* InGaZnO4:Sb (R3m, 11.1% substitution on the Ga site, [Sb] = 1.4×10²¹ cm⁻³), layered Ga/Zn ordering, periodically repeated neutral impurities of Cs symmetry, r2SCAN lattice of the pure host crystal, spin-orbit coupling not included: TASK on r²SCAN geometries (remark: not checked against measurements; another form is close in energy, and other methods may prefer it) calculated mean energy of the impurity band in the gap (above the valence band edge) 1.89 eV, calculated bottom of the impurity band in the gap (above the valence band edge) 1.51 eV, calculated top of the impurity band in the gap (above the valence band edge) 1.99 eV, filling of the impurity band in the gap 100 %, share on Sb of the impurity band in the gap 32 %, share on Sb's neighbors of the impurity band in the gap 49 %
* Si-site-doped SiGe (F-43m) with 3.7×10²⁰ S atoms per cm³ (1.56% of that sublattice), alloy with chemical order, periodic uncharged dopants, r2SCAN-optimized lattice of the undoped material, site-symmetry group -43m, spin-orbit effects ignored: TASK on r²SCAN geometries (remark: not checked against measurements; another form is close in energy, and other methods may prefer it; its carriers are neither clearly free nor bound) calculated mean energy of the impurity band in the gap (above the valence band edge) 0.88 eV, calculated bottom of the impurity band in the gap (above the valence band edge) 0.49 eV, calculated top of the impurity band in the gap (above the valence band edge) 1.02 eV, filling of the impurity band in the gap 98 %, share on S of the impurity band in the gap 13 %, share on S's neighbors of the impurity band in the gap 43 %
* InGaZnO4:Sb (R3m, 25% substitution on the Zn site, [Sb] = 3.1×10²¹ cm⁻³), Ga/Zn layered crystal (distinct Ga and Zn layers), neutral dopant superlattice, pristine r2SCAN lattice constants, dopant site symmetry 1, without spin-orbit coupling: LAK on r²SCAN geometries (remark: not checked against measurements; the host is distorted throughout the cell; another form is close in energy, and other methods may prefer it; the valence band edge is ill-defined) calculated mean energy of the impurity band in the gap (above the valence band edge) 0.89 eV, calculated bottom of the impurity band in the gap (above the valence band edge) 0.34 eV, calculated top of the impurity band in the gap (above the valence band edge) 1.09 eV, filling of the impurity band in the gap 100 %, share on Sb of the impurity band in the gap 28 %, share on Sb's neighbors of the impurity band in the gap 54 %
* 1.3×10²¹ cm⁻³ O-doped SiC (polytype 4H, P63mc, C-site dopant fraction 2.78%), r2SCAN cell dimensions of the dopant-free crystal, periodic neutral dopants, k site 4-fold coordinated by Si, local point group m, spin-orbit effects excluded: LAK on r²SCAN geometries (remark: not checked against measurements; another form is close in energy, and other methods may prefer it) calculated mean energy of the impurity band in the gap (above the valence band edge) 1.28 eV, calculated bottom of the impurity band in the gap (above the valence band edge) 1.06 eV, calculated top of the impurity band in the gap (above the valence band edge) 1.43 eV, filling of the impurity band in the gap 100 %, share on O of the impurity band in the gap 19 %, share on O's neighbors of the impurity band in the gap 39 %
* BP (space group F-43m) doped with Cd to 1.3×10²¹ cm⁻³ (3.12% substitution of B), non-SOC calculation, ordered array of neutral impurities, host at its undoped r2SCAN lattice constants: DFT-r2SCAN (remark: not checked against measurements; its carriers are neither clearly free nor bound; the valence band edge is ill-defined) calculated mean energy of the impurity band in the gap (above the valence band edge) 0.14 eV, calculated bottom of the impurity band in the gap (above the valence band edge) -0.07 eV, calculated top of the impurity band in the gap (above the valence band edge) 0.48 eV, filling of the impurity band in the gap 76 %, share on Cd of the impurity band in the gap 14 %, share on Cd's neighbors of the impurity band in the gap 30 %
* 2H-WSe2 (P63/mmc) with Ge on 2.08% of the Se sites (6.7×10²⁰ cm⁻³), bulk layered crystal, periodic array of neutral dopants, at the undoped r2SCAN+rVV10 lattice, no spin-orbit coupling: r²SCAN on r²SCAN+rVV10 geometries (remark: not checked against measurements; the valence band edge is ill-defined) calculated mean energy of the impurity band in the gap (above the valence band edge) 0.42 eV, calculated bottom of the impurity band in the gap (above the valence band edge) 0.36 eV, calculated top of the impurity band in the gap (above the valence band edge) 0.55 eV, filling of the impurity band in the gap 0.0 %, share on Ge of the impurity band in the gap 31 %, share on Ge's neighbors of the impurity band in the gap 24 %